Calculated properties

We ran GGA-PBEsol on RbRhSe2 (space group R-3m, rhombohedral) (remark: doubtful) and found that its ⟨ε∞⟩ is 12.82 and its orientationally averaged refractive index in the long-wavelength limit is 3.580.